At the r2SCAN meta-GGA level, La2Rh3Ir3B4 (space group P2/m) (remark: metallic, and in good metals electrons carry most of the heat) shows a B/G of 2.20, a longitudinal acoustic velocity of 5.46 km s⁻¹, a vt of 2.90 km s⁻¹, an average speed of sound of 3.25 km s⁻¹, a Debye temp. of 403 K and a lower limit of lattice thermal conductivity of 1.1 W m⁻¹ K⁻¹.
According to r2SCAN meta-GGA, Sr3PtP4 (space group #71) has a formation energy per atom of -1.1 eV atom⁻¹.